DFT results

We ran HSE06 on r²SCAN geometries on a Zn atom (bonded to 4 O; 3.17 Å from the defect) at an O vacancy (charge +2; the missing O was bonded to 1 Ga and 2 Zn; nearest metals Ga at 1.8 Å, Zn at 2.1 Å, Zn at 2.5 Å, Zn at 3.2 Å and Zn at 3.6 Å) in amorphous GaZnO_x (Ga/Zn = 1/5) (remark: such values missed their lab check; a learned potential made the glass) and found that its QCC C_Q for Zn-67 is -24.4 MHz.

We ran r²SCAN on HSE06 geometries on a Mg–Li defect pair (Mg_Al–Li_Al) in w-AlN (charge 0, spin 3/2, about Cs symmetry, nucleus: Al with 4 N at 1.87 to 1.89 Å, 3.74 Å from the atom with the most spin, mean of 2 alike) and found that its quadrupole coupling constant C_Q(²⁷Al) is 3.56 MHz and its local spin population from Voronoi analysis is -0.004 electrons.

When vacancy-mediated Ir diffusion in HfB2 (P6/mmm, hexagonal) (Hf-substitutional, in a pair with V_Hf, rich limits at Δμ_i = 0 or zero vacancy formation energy, whichever is reached first, without other compounds) is calculated with RPBE on r²SCAN geometries (remark: the same calculation in r2SCAN missed its lab check; may not be converged with the cell's size; diffusion in real samples may be far faster), the Hf-rich activation energy for diffusion via equilibrium vacancies is 8.59 eV and the B-rich activation energy for diffusion via equilibrium vacancies is 5.66 eV.

When a N–Ga defect pair (N_O–Ga_Zn) in zincite (ZnO) (charge 0, Cs symmetry, local vibrational mode: the 4th highest of 4, mostly of atoms other than the defect's N, in a phonon gap) is calculated with r²SCAN (remark: its lab check passed, but had no case like this), the harm. freq. is 285 cm^-1.

When trisilylamine adsorbed on α-cristobalite SiO2(101) with 4.9 F per nm² (undissociated, 0.61 molecules/nm²) is calculated with HSE06-D3//r²SCAN+rVV10 (remark: not checked against measurements), the electronic adsorption energy ΔE_ads, exothermic negative is -0.51 eV.

We ran PBEsol on HSE06 geometries on Mn replacing Hf (Mn_Hf) in HfZrO4 (Pc, monoclinic) (polar orthorhombic phase, Hf and Zr in alternate (001) planes, charge +1, spin 2, about C1 symmetry, nucleus: O with 1 Mn at 1.97 Å, 1 Zr at 2.41 Å and 1 Hf at 2.51 Å, 1.97 Å from the atom with the most spin) (remark: a state with opposed spins is lower; the ground state is unsure) and found that its isotropic part of the ¹⁷O hyperfine tensor is -6.40 MHz, its ¹⁷O dipolar hyperfine coupling T (A∥ = a_iso + 2T) is -21.9 MHz, its oxygen-17 quadrupole coupling constant (QCC) is -7.66 MHz and its local spin population from Voronoi analysis is 0.628 electrons.

We ran r²SCAN on an O atom (bonded to 1 In and 3 Zn; 2.64 Å from the defect) at interstitial H (charge -1; as H on metal; nearest metals Ga at 1.6 Å, Zn at 1.9 Å, Zn at 3.1 Å, In at 3.2 Å and In at 3.3 Å) in amorphous In-Ga-Zn oxide (In:Ga:Zn = 2:1:3) (remark: not checked against measurements; a learned potential made the glass; usually not the lowest form at this charge; includes a lasting rearrangement of the glass; without the cell's charged background, about 0.2 eV higher per unit of positive charge; with the core hole its sign may differ) and found that its initial-state ΔBE(O 1s) vs. the O mean in the defect-free film is 0.15 eV and its initial-state O 1s core-level binding energy shift relative to the same atom in the defect-free structure is 0.22 eV.

We ran rev-vdW-DF2 on the reaction 2 Ni(iPr-amd)2(g) + 5 Al(CH3)3(g) → Ni2Al3(s) + 2 Al(iPr-amd)(CH3)2(g) + 2 CH3CHCH2(g) + 2 CH3CCH(g) + 2 CH3CN(g) + 2 CH2NH(g) + 4 C2H2(g) + 23/2 H2(g) + CH4(g) (iPr-amd: N,N'-diisopropylacetamidinate) (remark: this method missed its lab check, putting depositions too far uphill) and found that its reaction energy (electronic) is 15.17 eV, its free energy change of the reaction at 200 °C, 1 bar of each gas is 0.06 eV, its free energy change of the reaction at 300 °C, 1 bar of each gas is -2.50 eV and its free energy change of the reaction at 400 °C, 1 bar of each gas is -5.07 eV.

We ran r²SCAN on Ta in place of Ti at the coincidence-lattice heterointerface of C54 TiSi2(001) and Si-terminated 3C-SiC(111) (substituting on the most open Ti site, one solute atom per 0.59 nm², matched at 3:7 surface cells, rotated by 10.7°, SiC strained by 1.6% and 1%, with a the shortest axis and c the longest) (remark: not checked against measurements; an idealized interface, with no sites tried inside the SiC) and found that its segregation energy E_seg (zero: solute substituting in bulk TiSi2, negative: bound) is 0.15 eV.

We ran r²SCAN on HSE06 geometries on Re replacing Al (Re_Al) in alpha-Al2O3 (R-3c, rhombohedral) (charge -1, spin 1/2, about C1 symmetry, nucleus: O with 3 Al at 1.79 to 1.94 Å and 1 Re at 2.08 Å, 2.08 Å from the atom with the most spin) and found that its oxygen-17 quadrupole coupling constant (QCC) is 2.58 MHz and its local spin population from Voronoi analysis is 0.051 electrons.

We ran HISS on Sc replacing Zr (Sc_Zr) in monoclinic ZrO2 (P21/c, monoclinic) (M_tot = 1 μ_B at q = 0, M_tot = 0 μ_B at q = -1) (remark: the same atoms are lower as another defect; such barriers missed their lab check, and real ones can be far lower) and found that its classical electron-capture energy barrier from the crossing of the configuration-coordinate curves, initial charge 0 is 2.41 eV.

We ran HISS on N replacing O (N_O) in polar orthorhombic HfO2 (Pca21, orthorhombic) (O site type: 4 × Hf at mean 2.18 Å, spin polarization 0 μB at q = +5 and 1 μB at q = +4, metastable minimum used for q = +5) (remark: it has rearranged away from the named sites; one charge is never the lowest (negative U); an unsure charge correction; a lower structure may be missing; such values missed their lab check) and found that its vertical PL energy, conduction band electron captured by the defect at q = +5 is 4.85 eV and its optical ionization energy (vertical) for hole detrapping from charge +5 is 2.12 eV.